Simulation summary

HSE12s predicts that the (110) surface of nickel antimonide (Ni8Sb) (space group I4/mmm) (10.6 Å film) has a calculated band-gap energy of 0.00 eV.